Computed values

tetragonal ZrNbAl (space group P4/nmm) by PBEsol+SOC => density of states within about 0.4 eV of the Fermi energy 0.889 states/eV per atom
L12 TiPd<sub>3</sub> by DFT-HSE06 => density of states within about 0.4 eV of the Fermi energy 0.547 states/eV per atom
cubic Ti<sub>6</sub>NiPt (space group Pm-3), superlattice, 1/1 stacking by TPSS => density of states within about 0.4 eV of the Fermi energy 1.282 states/eV per atom
orthorhombic RuWCo<sub>2</sub> (space group Pmm2), superlattice, 3/3 stacking by DFT-PBEsol => density of states within about 0.4 eV of the Fermi energy 1.029 states/eV per atom, spin polarization near E<sub>F</sub> 2.90 %, maximum local spin moment 0.549 Bohr magnetons
tetragonal ordered PdAl<sub>0.5</sub>Ga<sub>0.5</sub> (space group P4/mmm), superlattice, 1/1 stacking by rev-vdW-DF2 => density of states within about 0.4 eV of the Fermi energy 0.372 states/eV per atom, polycrystalline shear modulus in the Voigt-Reuss-Hill approximation 30.64 GPa, Hill Young's modulus E<sub>H</sub> 85.77 GPa, Poisson's ratio from the Hill-averaged bulk and shear moduli 0.400, speed of sound (longitudinal, polycrystalline) 4.588 km/s, transverse wave speed c<sub>T</sub> in a polycrystalline solid 1.875 km/s
tetragonal SrCaMg<sub>2</sub>Cu<sub>4</sub> (space group P4/mmm), superlattice, 1/1 stacking by DFT-HSE06 => density of states within about 0.4 eV of the Fermi energy 0.342 states/eV per atom
MnNiSi (space group Pnma) by DFT-HSE06 => density of states within about 0.4 eV of the Fermi energy 0.236 states/eV per atom, spin polarization near E<sub>F</sub> -3.29 %, maximum local spin moment 3.528 Bohr magnetons
In2SeS (space group P4/mmm), 1 + 1 superlattice by DFT-PBEsol => density of states within about 0.4 eV of the Fermi energy 0.429 states/eV per atom, polycrystalline shear modulus in the Voigt-Reuss-Hill approximation 20.71 GPa, Hill Young's modulus E<sub>H</sub> 55.94 GPa, Poisson's ratio from the Hill-averaged bulk and shear moduli 0.350, speed of sound (longitudinal, polycrystalline) 3.839 km/s, transverse wave speed c<sub>T</sub> in a polycrystalline solid 1.843 km/s
orthorhombic Co<sub>2</sub>NiCuAl<sub>2</sub>In<sub>2</sub> (space group Pmm2), superlattice, 1/1 stacking by DFT-r2SCAN => density of states within about 0.4 eV of the Fermi energy 0.390 states/eV per atom, spin polarization near E<sub>F</sub> -16.88 %, maximum local spin moment 1.035 Bohr magnetons
monoclinic CuPtCo<sub>2</sub>O<sub>4</sub> (space group P2/m), superlattice, 1/1 stacking by DFT-r2SCAN => density of states within about 0.4 eV of the Fermi energy 0.227 states/eV per atom
hexagonal FeCoPt<sub>2</sub>Ni<sub>2</sub> (space group P-6m2), superlattice, 1/1 stacking by WC => density of states within about 0.4 eV of the Fermi energy 0.977 states/eV per atom, spin polarization near E<sub>F</sub> -56.77 %, maximum local spin moment 2.843 Bohr magnetons, m<sub>L</sub> (most magnetic element) 0.059 Bohr magnetons
Sc2Ru3Co (space group R-3m) by LDA+SOC => density of states within about 0.4 eV of the Fermi energy 1.144 states/eV per atom, maximum local spin moment 0.365 Bohr magnetons, maximum absolute m<sub>orb</sub> over all atomic sites 0.049 Bohr magnetons